crystal & symmetry & functional & rigidity modulus [GPa] & E-modulus [GPa] & Poisson's ratio (μ) & crystal density [g/cc] & bulk modulus −V(∂P/∂V) [GPa] & universal anisotropic index \\
\hline
Sr4Sn3O10 & I4/mmm & DFT-r2SCAN & 86.9 & 218 & 0.25 & 6.06 & 147 & 0.07 \\